{"compound": "Y3ScGe8", "space_group": "C222", "method": "HISS", "remark": "doubtful: it includes the strain energy of another functional's geometry", "energy of mixing from YGe2 and ScGe2 in the I41/amd structure [meV/atom]": 13.66}